Simulation summary

* Co2Ge2Ti3Zr [Pm]: GGA-PBEsol reflectance at 589 nm 56.83 %, refractive index at 589 nm 3.429, refractive index at 193 nm 1.637, extinction coefficient at 193 nm 2.220
* F3TlYb [Pm-3m]: WC reflectance at 589 nm 8.500 %, refractive index at 589 nm 1.127, extinction coefficient at 589 nm 0.635, refractive index at 193 nm 1.976, extinction coefficient at 193 nm 0.686
* In4S2Se3Te [Pm]: rev-vdW-DF2 reflectance at 589 nm 35.56 %, refractive index at 589 nm 3.770, extinction coefficient at 589 nm 0.805, refractive index at 193 nm 1.642, extinction coefficient at 193 nm 2.110
* BiCs2PZn2 [P-6m2]: TASK reflectance at 589 nm 24.10 %, refractive index at 589 nm 2.847, extinction coefficient at 589 nm 0.452, refractive index at 193 nm 1.713, extinction coefficient at 193 nm 1.174
* chromium gallium carbide MAX phase, -1% biaxial strain in the (0001) plane: GGA-PBEsol reflectance at 589 nm 49.09 %, refractive index at 589 nm 4.262, extinction coefficient at 589 nm 2.408, refractive index at 193 nm 1.622, extinction coefficient at 193 nm 3.280
* AlCoIrNb [P42/mmc]: r²SCAN reflectance at 589 nm 50.57 %, refractive index at 589 nm 4.751, extinction coefficient at 589 nm 2.317, refractive index at 193 nm 1.726, extinction coefficient at 193 nm 2.297
* In2GaTe2S [P4mm], at 3 GPa: TM reflectance at 589 nm 39.09 %, refractive index at 589 nm 2.942, extinction coefficient at 589 nm 1.944, refractive index at 193 nm 1.001, extinction coefficient at 193 nm 2.196
* ruthenium monophosphide [Pnma], at 8 GPa: GGA-PBEsol reflectance at 589 nm 46.27 %, refractive index at 589 nm 3.937, extinction coefficient at 589 nm 2.222, refractive index at 193 nm 2.584, extinction coefficient at 193 nm 2.713
* Ti4VC2N3 [R3m]: GGA-PBEsol reflectance at 589 nm 43.05 %, refractive index at 589 nm 2.146, extinction coefficient at 589 nm 2.275, refractive index at 193 nm 2.069, extinction coefficient at 193 nm 2.174
* HNiTe2 [Pmn21]: BEEF-vdW reflectance at 589 nm 48.04 %, refractive index at 589 nm 1.965, refractive index at 193 nm 1.682, extinction coefficient at 193 nm 1.606
* platinum monogermanide [P63/mmc]: GGA-PBEsol reflectance at 589 nm 62.35 %, refractive index at 589 nm 2.239, extinction coefficient at 193 nm 2.274
* CdF6Hf [P4/mmm], -0.75% biaxial strain in the (001) plane: r²SCAN (remark: doubtful: differences from other cells or methods may come from unequal k-meshes, smearings or other settings) reflectance at 589 nm 2.608 %, refractive index at 589 nm 1.385, extinction coefficient at 589 nm 0.002